Calculated properties

crystal; space group; system; expt.; theory; remark; result
Al3AsSb2; P-4m2; -; -; PET-OMat-S (machine-learned potential); -; "shear modulus (Hill average) 31.15 GPa; Young's modulus (Hill average) 78.35 GPa; elastic constant C11 101.0 GPa; elastic constant C12 21.54 GPa; elastic constant C13 39.57 GPa; elastic constant C33 82.11 GPa"
Ba₂ZnSb₂; Ibam; -; -; GGA-PBEsol; -; longest distance from Zn to its first shell of neighbours 2.756 Å
TiO₂; P6₄22; -; TiO2 (anatase, I41/amd): smallest direct gap 3.5 eV; r²SCANh; -; computed smallest direct gap 4.811 eV
Sc₃BSn; Pm3̄m; under uniaxial strain of +1% in the [111] direction; -; GGA-PBEsol; without LO-TO splitting; top optical phonon 486 cm⁻¹
Ni₃Al₄; C2/m; -; -; GGA-PBEsol; -; "lattice constant a 11.29 Å; lattice constant b 3.842 Å; lattice constant c 4.751 Å; density 4.803 g/cm³; mean distance to the nearest neighbour 2.392 Å; β of the conventional cell 107.7 °"
MoSn₂; P6₂22; at the lattice parameters of MoPb₂; -; LDA; -; "mean distance to the nearest neighbour 2.931 Å; mean distance from the Sn site to its 14 nearest neighbours 3.230 Å"
ScAlN₂; P3m1; under uniaxial strain of +3.6% in the [112̄0] direction; -; LDA; -; mean electronic relative permittivity 5.985
PbSn₄S₅; I4/mmm; under uniaxial strain of -1% in the [001] direction; -; PW91; -; computed band gap 0.0 eV
VCr2Sn; Fm-3m; -; -; GGA-PBEsol; "doubtful; without LO-TO splitting"; top optical phonon 264 cm⁻¹
Sc₈InGaAl₂N₁₂; P1̄; -; -; HSE; -; computed smallest direct gap 1.877 eV
Ta3AlC2; P63/mmc; -; -; r²SCAN; -; density of states within about 0.4 eV of the Fermi level 0.182 states/eV per atom
beta-GaAlO₃; -; under biaxial strain of -2% in the (001) plane; -; vdW-DF2; -; hole mass (harmonic mean over directions) 2.829 m_e
h-BN; P6₃/mmc; -; -; WC; -; mean electron mass 0.52 electron masses
BiVSe₄; P6̄m2; -; -; r²SCAN; -; net moment 0.2 μB per atom
Ga₄Al₄N₇As; Pm; under uniaxial strain of -1.6% in the [100] direction; -; GGA-PBE; -; "density of states within about 0.4 eV of the Fermi level 0.051 states/eV per atom; energy relative to the unstrained cell 2.344 meV/atom; uniaxial stress, positive in tension -3.564 GPa"
MnCoNi₆; P4/mmm; -; -; GGA-PBE; -; "density of states within about 0.2 eV of the Fermi level 1.172 states/eV per atom; spin polarisation near the Fermi level -64.17 %; largest spin moment on one atom 3.390 μB"